Simulation summary

When the reaction [C6H4N3]* + MoCl5 → Cl* + [C6H4N3]MoCl4 at a full inhibitor layer of benzotriazole (bound by benzotriazole + OH* → C6H4N3* + H2O; 2.1 per nm²) on amorphous SiO2 film surface with an areal OH density of 4.1/nm² (lateral cell area 1.45 nm², under 10 Pa of gas) is calculated with transition-state theory on optB88-vdW//r²SCAN+rVV10 (remark: not checked against measurements; from a constrained structure, not a true saddle; one patch of a glass that a learned potential made; the slab has a lower form; with estimated vibrations), the log10 of the surface reaction rate constant relative to the adsorbed state, k in s⁻¹, T = 400 °C is -1.8.
When an In atom (bonded to 6 O at 2.11 to 2.54 Å) in amorphous In-Zn mixed oxide with a molar In-to-Zn ratio of 1:1 (quenched, defect-free, sample ID 1) is calculated with r²SCAN (remark: such values missed their lab check, which had only other elements; a learned potential made the glass), the C_Q(¹¹⁵In) is 250 MHz and the EFG tensor asymmetry is 0.81.